DFT results

SrPbNiWO6 in F-43m, #216; SCAN (remark: doubtful: the cell and its end members may not have kept one structure); formation energy referenced to the Fm-3m phases of Pb2NiWO6 and Sr2NiWO6 -1.289 meV/atom